Calculated properties

AgCuMg3RhY3 [P-6] by PET-MAD-S 1.6 (machine-learned potential) → lowest zone-centre optic mode frequency (negative when imaginary) 78.57 1/cm